First-principles data

When ScZn2SbS6 (R3, rhombohedral) is calculated with r2SCAN, the formation energy is -0.84 eV per atom.
When SbAsS2F2 (Pmn21, orthorhombic) is calculated with LDA (remark: doubtful: it includes the strain energy of another functional's geometry), the formation energy is -1.17 eV per atom.
We ran PBEsol on Zr6AlC (R-3, rhombohedral) and found that its formation energy is -0.30 eV per atom.
We ran r2SCAN on CuAgCdGeTe4 (I-4, tetragonal) and found that its formation energy is -0.22 eV per atom.